First-principles data

[DFT (r2SCAN)] trigonal LuPt2Te6 in P-3m1: volume = 28 Å³ per atom
[DFT-PBEsol] hexagonal MoNi6Ti in P-6m2: net magnetic moment = 0.0 μB per atom
[DFT-PBE] monoclinic In6Se5Te4 in Cm: formation energy = -0.4 eV per atom
[DFT (r2SCAN)] orthorhombic S2V in Ibam: calculated band gap = 0.5 eV